SrBePH (P3m1)
functional: LDA
conduction-band effective mass: 0.87 m_0

VGaO4 (Cmcm)
functional: r2SCAN
remark: doubtful
conduction-band effective mass: 3.37 m_0

SnGeSSe (Pmn21)
functional: LDA
conduction-band effective mass: 0.19 m_0

Zn2CdBe2Te5 (R3m)
functional: r2SCAN
conduction-band effective mass: 0.15 m_0